Simulation summary

- amorphous In-Ga-Zn oxide (In:Ga:Zn = 1:1:4), Zn atom (bonded to 4 O at 1.91 to 2.06 Å), defect-free, quenched sample 5: r2SCAN (remark: such values missed their lab check; a learned potential made the glass) quadrupole coupling C_Q of ⁶⁷Zn -21.7 MHz, field-gradient asymmetry η 0.75
- amorphous In-Zn-O with In:Zn = 1:3, Zn atom (bonded to 4 O; 2.85 Å from the defect) at an O vacancy with one H 2.2 Å away (charge -1; as H on metal; the missing O was bonded to 1 In and 3 Zn; the metals nearest to the vacant site are Zn at 1.6 Å, In at 1.9 Å, Zn at 2.1 Å, Zn at 2.2 Å and Zn at 3.2 Å): r2SCAN (remark: such values missed their lab check; a learned potential made the glass; the structure isn't a minimum in HSE06; it may ionize in a larger cell; metals trap two of the electrons, and in HSE06 such forms are almost never as stable as charge +1) quadrupole coupling C_Q of ⁶⁷Zn 28.9 MHz, field-gradient asymmetry η 0.73